DFT results

Within r²SCAN+rVV10, NbSe (P-6m2) is found to have a density of 8.07 g/cm3, an E_compound − E_competing phases of 199 meV per atom, an atomisation energy per atom of 5.45 eV/atom and an electronic density of states at the Fermi level N(E_F) of 0.67 per eV per atom.
Within r2SCAN, NaCl-type SnAs is found to have a density of 6.76 g/cm3, an E_compound − E_competing phases of 26 meV per atom, an atomisation energy per atom of 3.09 eV/atom and an electronic density of states at the Fermi level N(E_F) of 0.31 per eV per atom.
Mo2VO8 (C2/m) was studied in r²SCAN+rVV10, where its density equals 4.35 g/cm3, its E_compound − E_competing phases equals 56 meV per atom, its atomisation energy per atom equals 5.81 eV/atom and its electronic density of states at the Fermi level N(E_F) equals 0.10 per eV per atom.
Within r2SCAN, Ti4Fe (I4/m) is found to have a density of 5.29 g/cm3, an E_compound − E_competing phases of 42 meV per atom, an atomisation energy per atom of 4.73 eV/atom and an electronic density of states at the Fermi level N(E_F) of 1.12 per eV per atom.
Within r2SCAN, WSc2Ba3O9 (P-3m1) is found to have a density of 6.56 g/cm3, an E_compound − E_competing phases of -46 meV per atom and an atomisation energy per atom of 6.51 eV/atom.
Within r2SCAN, CuGe15Te8Se8 (P1) is found to have a density of 5.57 g/cm3, an E_compound − E_competing phases of 69 meV per atom, an atomisation energy per atom of 3.23 eV/atom and an electronic density of states at the Fermi level N(E_F) of 0.16 per eV per atom.
Zn23Gd6 (Fm-3m) was studied in r2SCAN, where its density equals 8.07 g/cm3, its E_compound − E_competing phases equals 21 meV per atom, its atomisation energy per atom equals 2.32 eV/atom and its electronic density of states at the Fermi level N(E_F) equals 0.37 per eV per atom.
L12 Ni3Mn was studied in r²SCAN+rVV10, where its density equals 8.68 g/cm3, its E_compound − E_competing phases equals -35 meV per atom, its atomisation energy per atom equals 4.75 eV/atom and its electronic density of states at the Fermi level N(E_F) equals 0.43 per eV per atom.
Within r2SCAN, Co3Mn5 (P4/mmm) is found to have a density of 7.68 g/cm3, an E_compound − E_competing phases of 78 meV per atom, an atomisation energy per atom of 3.93 eV/atom and an electronic density of states at the Fermi level N(E_F) of 0.55 per eV per atom.
Zr2NbSi2 (P4/mbm) was studied in r2SCAN, where its density equals 6.20 g/cm3, its E_compound − E_competing phases equals -12 meV per atom, its atomisation energy per atom equals 6.34 eV/atom and its electronic density of states at the Fermi level N(E_F) equals 0.36 per eV per atom.
Within r²SCAN+rVV10, ZnMg4Se5 (P21) is found to have a density of 3.66 g/cm3, an E_compound − E_competing phases of 24 meV per atom and an atomisation energy per atom of 3.57 eV/atom.
Within rev-vdW-DF2, BiSbTeSe2 (R3m) is found to have a density of 6.84 g/cm3 and an E_compound − E_competing phases of -3 meV per atom.
Within r2SCAN, Rh4La3P4 (Immm) is found to have a density of 7.72 g/cm3, an E_compound − E_competing phases of 16 meV per atom, an atomisation energy per atom of 5.62 eV/atom and an electronic density of states at the Fermi level N(E_F) of 0.38 per eV per atom.
Sn2Ni3Y (P-62m) was studied in r2SCAN, where its density equals 8.06 g/cm3, its E_compound − E_competing phases equals 7 meV per atom, its atomisation energy per atom equals 4.54 eV/atom and its electronic density of states at the Fermi level N(E_F) equals 0.61 per eV per atom.
Within r2SCAN, ZrGe2O6 (C2/c) is found to have a density of 4.32 g/cm3, an E_compound − E_competing phases of 69 meV per atom and an atomisation energy per atom of 5.79 eV/atom.
Within r2SCAN, ZrCuGe (Pnma) is found to have a density of 7.81 g/cm3, an E_compound − E_competing phases of 5 meV per atom, an atomisation energy per atom of 5.13 eV/atom and an electronic density of states at the Fermi level N(E_F) of 0.40 per eV per atom.